We ran TM on CuCrO2 (P63/mmc) and found that its net moment is 0.75 μB per atom.
When TiFe2In (P4/mmm) (spins up-up-down-down) is calculated with HSE, the calculated band gap is 0.00 eV.
When CoPdNi4 (C2/m) is calculated with EAM (force field), the volume is 11.7 Å³ per atom.
When RuPd3Co2Si3 (Amm2) is calculated with PET-OMat-S (machine-learned potential), the shear modulus (Hill average) is 66.30 GPa, the Young's modulus (Hill average) is 178.2 GPa, the Poisson's ratio (Hill average) is 0.344, the longitudinal speed of sound in a polycrystal is 5.663 km/s, the transverse speed of sound in a polycrystal is 2.762 km/s and the elastic Debye temperature is 390.7 K.
We ran GGA-PBEsol on Li2I3BrF2 (I4mm) and found that its lowest optical phonon at the zone centre (negative if imaginary) is -260.1 cm⁻¹.
When hafnium orthosilicate (HfSiO4) (Cmmm) (+1.2% biaxial strain in the (010) plane) is calculated with HSE, the lattice constant a is 6.371 Å, the lattice constant b is 6.480 Å, the lattice constant c is 2.981 Å, the density is 7.302 g/cm³, the mean distance to the nearest neighbour is 1.860 Å and the shortest distance from Hf to its first shell of neighbours is 2.048 Å. In experiments on unstrained HfSiO4 (tetragonal, I41/amd), the density is 7 g/cm³ (298 K).
We ran LDA (VWN) on Co2AuCuSn4 (P-3m1) and found that its density of states within about 0.2 eV of the Fermi level is 0.625 states/eV per atom.
When YScCO (P63mc) is calculated with AM05, the energy of formation is -1.79 eV per atom.